Calculated properties

Calculations on Sc$_{3}$InO$_{6}$ (P$\bar{3}$m1, trigonal) with r2SCAN yield a calculated smallest direct gap of 3.341 eV.

With HISS+SOC, we obtain for PdSe$_{2}$Br$_{2}$Cl$_{4}$ (P$\bar{1}$, triclinic) (P = 2 GPa) a calculated smallest direct gap of 3.379 eV.

With rev-vdW-DF2, we obtain for BaIn$_{2}$TeSe$_{3}$ (C2, monoclinic) (under biaxial strain of -1% in the (100) plane) a calculated smallest direct gap of 1.578 eV.

Calculations on MgCdHgS$_{3}$ (P3m1, trigonal) with PBEsol yield a calculated smallest direct gap of 0.694 eV.